First-principles data

Compound; Case; Theory; Remark; Result
HCOOH* fragmentation step giving HCO* + OH* on an Ru(0001) slab; -; harmonic transition-state theory on r²SCAN+rVV10//rev-vdW-DF2; the same calculation in rev-vdW-DF2 missed its lab check on barriers; "log10 of the forward rate constant in s⁻¹ (200 °C) 10.1; log10 of the forward rate constant in s⁻¹ (300 °C) 10.4; log10 of the forward rate constant in s⁻¹ (400 °C) 10.7; log10 of the backward rate constant in s⁻¹ (300 °C, per site at unit coverages) 4.7; log10 of the reaction probability per collision from the gas (300 °C) 0.0"
the reaction MoO2Cl2* → MoOCl2* + O* on Mo(110) precovered with 10.7 NH per nm²; 1.12 nm² cell; harmonic transition-state theory on RPBE//rev-vdW-DF2; "the layer rearranges into a higher form than its reference, and a lower one may exist; may be too fast, as any rise to the separated fragments isn't counted"; "log10 of the forward rate constant in s⁻¹ (200 °C) 4.7; log10 of the forward rate constant in s⁻¹ (300 °C) 6.2; log10 of the forward rate constant in s⁻¹ (400 °C) 7.2; log10 of the reaction probability per collision from the gas (300 °C, if the layer doesn't block it) -8.9"
the reaction Ir(acac)2* + O* → Ir(CH3C(O)CC(CH3)O)(acac)* + OH* on Ir(211); acac: acetylacetonate; harmonic transition-state theory on rev-vdW-DF2; "this method missed its lab check on barriers; the barrier may be too low, as DFT didn't follow the whole path; the barrier may be far too high, as the path may not begin at the reactant's lowest pose"; "log10 of the forward rate constant in s⁻¹ (200 °C, per site at unit coverages) -11.3; log10 of the forward rate constant in s⁻¹ (300 °C, per site at unit coverages) -7.1; log10 of the forward rate constant in s⁻¹ (400 °C, per site at unit coverages) -4.1; log10 of the backward rate constant in s⁻¹ (300 °C, per site at unit coverages) -10.7"
decomposition of surface-bound NH2NH to surface-bound NHNH and hydrogen adatom on Rh(111); -; harmonic transition-state theory on RPBE//rev-vdW-DF2; -; "log10 of the forward rate constant in s⁻¹ (200 °C) 3.9; log10 of the forward rate constant in s⁻¹ (300 °C) 5.5; log10 of the forward rate constant in s⁻¹ (400 °C) 6.7; log10 of the backward rate constant in s⁻¹ (300 °C, per site at unit coverages) 6.0"